First-principles data

According to r²SCAN+rVV10//rev-vdW-DF2, Cl loss from SiCl4* to give SiCl3* and Cl* on the Si-terminated (111) facet of C54-type TiSi2 already carrying 8.8 Si adatoms per nm² (slab cell with a surface area of 1.36 nm²) (remark: not checked against measurements) has a reaction energy with each species adsorbed separately of -0.69 eV.

According to rev-vdW-DF2, CHOH(ads) → CH(ads) + OH(ads) on mixed-terminated (Ni/Si) NiSi(111) (remark: not checked against measurements) has a reaction energy with each species adsorbed separately of -1.66 eV.

According to rev-vdW-DF2, the reaction Rh(EtCp)(chd)* + O* → Rh(chd)* + cyclo[C(CH2CH3)(O)CHCHCHCH]* on Rh(211) (chd: 1,3-cyclohexadiene) (remark: this method puts whole depositions too far uphill) has a reaction energy with each species adsorbed separately of -0.65 eV.

According to r²SCAN+rVV10, the reaction C2H5O* → C2H5* + O* at a full inhibitor layer of ethanol (bound by EtOH → C2H5O* + ½ H2; 5.7 per nm²) on Ru(0001) (clean surface) (in-plane cell area 1.57 nm²) (remark: this method missed its lab check on layers' densities and losses; the products may lie far above their lowest places; the reference surface relaxed to a lower form) has an energy of reaction to the adsorbed products of 0.29 eV.

According to r²SCAN+rVV10//rev-vdW-DF2, the reaction Al(N(CH3)2)(CH3)* → Al(CH3)* + N(CH3)2* on Mo(111) (remark: this method puts whole depositions too far uphill) has a reaction energy with each species adsorbed separately of 0.02 eV.

According to RPBE//r²SCAN+rVV10, the etch step (*Ge)SiCl3 → *GeCl + SiCl2(g) (SiCl2 leaving; once the site has reacted with 2 Cl2) on Si0.5Ge0.5(100)-(2×1), with one Cl on each dimer atom (at the Si that starts bonded to Cl at 2.07, Cl at 2.07, Cl at 2.08, Cl at 2.69 and Ge at 2.55 Å, whose 2.07 Å bond breaks, whose 2.55 Å bond breaks, 1.22 nm² cell) (remark: not checked against measurements; includes the strain of a crowded layer; one random arrangement of the alloy; other bonds change too) has a reaction energy (to the separated products, at the best site found) of -0.54 eV.

At the RPBE//rev-vdW-DF2 level, the dissociation of adsorbed CH2CHCCH into adsorbed CH2CHCC and H on Cu(111) (remark: not checked against measurements) shows a reaction energy with each species adsorbed separately of 0.26 eV.

At the rev-vdW-DF2 level, the reaction Ti(N(CH3)2)2Cl2* + Al* → Ti(N(CH3)2)2Cl* + AlCl* on Al-terminated γ-TiAl(110) (remark: this method puts whole depositions too far uphill) shows a reaction energy with each species adsorbed separately of -0.58 eV.